DFT results

Formula  Space group  Functional  Result
In2AgNiMgLa  Cmcm  r2SCAN meta-GGA  signed spin polarisation of the current (majority +, minority −) 0.0 %; minimum plasma frequency over all directions 2.85 eV; largest principal value of the plasma frequency tensor 4.23 eV; ρλ figure of merit 17.0 10⁻¹⁶ Ω m²; ρλ figure of merit along the optimum axis 12.6 10⁻¹⁶ Ω m²; worst-axis ρλ product 23.8 10⁻¹⁶ Ω m²
MoK2As2  R-3  r2SCAN meta-GGA  signed spin polarisation of the current (majority +, minority −) 0.0 %
La3Si3F2  Cmcm  DFT (PBEsol)  signed spin polarisation of the current (majority +, minority −) 10 %; plasma frequency anisotropy ωp,mid/ωp,min 4.3
NiZrSi3  Cmmm  r2SCAN meta-GGA  signed spin polarisation of the current (majority +, minority −) 0.0 %; minimum plasma frequency over all directions 2.17 eV; largest principal value of the plasma frequency tensor 3.76 eV; ρλ figure of merit 28.1 10⁻¹⁶ Ω m²; ρλ figure of merit along the optimum axis 21.4 10⁻¹⁶ Ω m²; worst-axis ρλ product 52.7 10⁻¹⁶ Ω m²
LaAlSi  I41md  r2SCAN meta-GGA  signed spin polarisation of the current (majority +, minority −) 0.0 %
InZr3  I4/mmm  r2SCAN meta-GGA  signed spin polarisation of the current (majority +, minority −) 0.0 %
Al2Pt5Y  I4/mmm  r2SCAN meta-GGA  signed spin polarisation of the current (majority +, minority −) 0.0 %; minimum plasma frequency over all directions 4.13 eV; largest principal value of the plasma frequency tensor 4.27 eV; ρλ figure of merit 23.2 10⁻¹⁶ Ω m²; ρλ figure of merit along the optimum axis 21.9 10⁻¹⁶ Ω m²; worst-axis ρλ product 23.9 10⁻¹⁶ Ω m²
Ir2Pt3Al2P  P-42m  r2SCAN meta-GGA  signed spin polarisation of the current (majority +, minority −) 0.0 %; minimum plasma frequency over all directions 2.17 eV; largest principal value of the plasma frequency tensor 2.53 eV; ρλ figure of merit 25.9 10⁻¹⁶ Ω m²; ρλ figure of merit along the optimum axis 24.6 10⁻¹⁶ Ω m²; worst-axis ρλ product 28.9 10⁻¹⁶ Ω m²
Hg5TaHfTe  P4/nmm  r2SCAN+rVV10  signed spin polarisation of the current (majority +, minority −) 0.0 %; √⟨v_F²⟩ 5.23 10⁵ m/s; minimum plasma frequency over all directions 1.15 eV; ρλ figure of merit 30.8 10⁻¹⁶ Ω m²; ρλ figure of merit along the optimum axis 22.4 10⁻¹⁶ Ω m²; worst-axis ρλ product 119.9 10⁻¹⁶ Ω m²
Ru3Hf2ScSi3  Amm2  r2SCAN+rVV10  signed spin polarisation of the current (majority +, minority −) 0.0 %; √⟨v_F²⟩ 5.88 10⁵ m/s; minimum plasma frequency over all directions 1.46 eV; ρλ figure of merit 20.0 10⁻¹⁶ Ω m²; ρλ figure of merit along the optimum axis 7.7 10⁻¹⁶ Ω m²; worst-axis ρλ product 117.8 10⁻¹⁶ Ω m²
ZrTaTe6  Pm  r2SCAN+rVV10  signed spin polarisation of the current (majority +, minority −) 0.0 %; √⟨v_F²⟩ 8.81 10⁵ m/s; minimum plasma frequency over all directions 1.03 eV; ρλ figure of merit 29.1 10⁻¹⁶ Ω m²; ρλ figure of merit along the optimum axis 12.8 10⁻¹⁶ Ω m²; worst-axis ρλ product 177.9 10⁻¹⁶ Ω m²
CoAl3Te  P4/nmm  r2SCAN+rVV10  signed spin polarisation of the current (majority +, minority −) 0.0 %; √⟨v_F²⟩ 4.83 10⁵ m/s; minimum plasma frequency over all directions 1.35 eV; ρλ figure of merit 20.7 10⁻¹⁶ Ω m²; ρλ figure of merit along the optimum axis 14.7 10⁻¹⁶ Ω m²; worst-axis ρλ product 110.8 10⁻¹⁶ Ω m²